DFT results

* Fe2CoSiN4 (I-42m, No. 121): DFT (r2SCAN) formation energy per atom -0.41 eV per atom
* MoMg3Li5O8F (P1, No. 1): DFT (r2SCAN) ρ_calc 3.63 g/cm³, cohesive energy of the solid 4.90 eV per atom